We ran DFT-PBEsol on MnGa (space group I-4m2) (remark: not the ground state) and found that its average volume per atom is 13.9 Å³ per atom.